r2SCAN run on Cl_i in amorphous InGaZnO4 generated with a cooling rate of 270 K/ps, mean over sites (remark: a learned potential made the glass; not checked against measurements; a lower hop is often missed; one hop doesn't show how mobile it is) finished: minimum Ea for a single Cl hop (q = -1) = 0.91 eV